An O vacancy (charge +1) in amorphous mixed oxide of indium, gallium and zinc in the atomic proportions 1:3:2 was studied in HSE06 on r²SCAN geometries (remark: not checked against measurements; a learned potential made the glass; such forms are almost never the stable ones; some sites may ionize in a larger cell), where its mean overall electron spin resonance rms line width due to In, Ga and H hyperfine structure across 35 sites equals 157.0 mT, its SD of the complete ESR hyperfine pattern from In, Ga and H (minimum of 35 sites) equals 35.7 mT, its square root of the second central moment of the full In, Ga and H EPR hyperfine pattern, maximum over 35 sites equals 548.1 mT and its 1σ spread over 35 sites in the rms width of the full EPR spectrum due to In, Ga and H hyperfine splittings equals 148.4 mT. An O vacancy (charge +1; the missing O was bonded to 1 In and 2 Zn; nearest metals Zn at 1.9 Å, Zn at 1.9 Å, In at 2.1 Å, Zn at 3.3 Å and Zn at 3.4 Å) in amorphous InZnO_x (In/Zn = 1/2) was studied in LAK on r²SCAN geometries (remark: not checked against measurements; a learned potential made the glass; this form is never the stable one in HSE06), where its standard deviation of the full EPR spectrum due to In, Ga and H hyperfine splittings equals 57.7 mT, its rms width of the whole ESR spectrum from In, Ga and H hyperfine coupling with the dominant nucleus omitted equals 1.9 mT and its spin participation ratio (as a fraction of a cell of about 160 atoms) equals 0.089. Within r2SCAN, an O vacancy (charge +1; the missing O was bonded to 2 Ga and 1 Zn; nearest metals Ga at 1.7 Å, Ga at 1.8 Å, Zn at 2.6 Å, Zn at 3.2 Å and Ga at 3.3 Å) in amorphous mixed oxide of indium, gallium and zinc in the atomic proportions 1:3:6 (remark: not checked against measurements; a learned potential made the glass; this form is never the stable one in HSE06) is found to have a standard deviation of the full EPR spectrum due to In, Ga and H hyperfine splittings of 42.0 mT, an rms width of the whole ESR spectrum from In, Ga and H hyperfine coupling with the dominant nucleus omitted of 26.9 mT and a spin participation ratio (as a fraction of a cell of about 150 atoms) of 0.059. Interstitial H (charge 0; as H on metal; nearest metals Zn at 1.7 Å, Zn at 1.8 Å, Zn at 2.4 Å, Zn at 2.7 Å and Zn at 3.4 Å) in amorphous GaZnO_x (Ga/Zn = 1/5) was studied in r2SCAN (remark: not checked against measurements; a learned potential made the glass; the structure isn't a minimum in HSE06; this form is never the stable one in HSE06), where its standard deviation of the full EPR spectrum due to In, Ga and H hyperfine splittings equals 11.0 mT, its rms width of the whole ESR spectrum from In, Ga and H hyperfine coupling with the dominant nucleus omitted equals 0.2 mT and its spin participation ratio (as a fraction of a cell of about 150 atoms) equals 0.057. An O vacancy holding one H (charge 0; as H on metal; the missing O was bonded to 1 Ga and 2 Zn; nearest metals Zn at 1.9 Å, Ga at 1.9 Å, Zn at 2.2 Å, Ga at 2.8 Å and Zn at 2.9 Å) in amorphous-phase InGaZnO4 was studied in LAK on r²SCAN geometries (remark: not checked against measurements; a learned potential made the glass; the structure isn't a minimum in HSE06; this form is never the stable one in HSE06), where its standard deviation of the full EPR spectrum due to In, Ga and H hyperfine splittings equals 37.0 mT, its rms width of the whole ESR spectrum from In, Ga and H hyperfine coupling with the dominant nucleus omitted equals 8.7 mT and its spin participation ratio (as a fraction of a cell of about 170 atoms) equals 0.045. An O vacancy (charge +1; the missing O was bonded to 1 In, 1 Ga and 2 Zn; nearest metals In at 1.6 Å, Zn at 2.3 Å, Zn at 2.5 Å, Ga at 2.7 Å and Zn at 3.5 Å) in amorphous mixed oxide of indium, gallium and zinc in the atomic proportions 1:1:2 was studied in r2SCAN (remark: not checked against measurements; a learned potential made the glass; this form is never the stable one in HSE06), where its standard deviation of the full EPR spectrum due to In, Ga and H hyperfine splittings equals 521.9 mT, its rms width of the whole ESR spectrum from In, Ga and H hyperfine coupling with the dominant nucleus omitted equals 2.5 mT and its spin participation ratio (as a fraction of a cell of about 160 atoms) equals 0.035. Within LAK on r²SCAN geometries, an O vacancy (charge +1; the missing O was bonded to 3 In and 1 Zn; nearest metals In at 1.9 Å, Zn at 2.2 Å, In at 2.3 Å, In at 2.4 Å and Ga at 3.3 Å) in amorphous mixed oxide of indium, gallium and zinc in the atomic proportions 2:1:1 (remark: not checked against measurements; a learned potential made the glass; this form is never the stable one in HSE06) is found to have a standard deviation of the full EPR spectrum due to In, Ga and H hyperfine splittings of 308.1 mT, an rms width of the whole ESR spectrum from In, Ga and H hyperfine coupling with the dominant nucleus omitted of 49.1 mT and a spin participation ratio (as a fraction of a cell of about 170 atoms) of 0.046. An O vacancy holding one H (charge 0; as H on metal; the missing O was bonded to 3 Ga; nearest metals Ga at 1.6 Å, Ga at 1.9 Å, Ga at 2.3 Å, Ga at 3.4 Å and Ga at 3.6 Å) in amorphous InGaO_x (In/Ga = 1/5) was studied in HSE06 on r²SCAN geometries (remark: not checked against measurements; a learned potential made the glass; this form is never the stable one in HSE06), where its standard deviation of the full EPR spectrum due to In, Ga and H hyperfine splittings equals 130.7 mT, its rms width of the whole ESR spectrum from In, Ga and H hyperfine coupling with the dominant nucleus omitted equals 7.7 mT and its spin participation ratio (as a fraction of a cell of about 180 atoms) equals 0.021.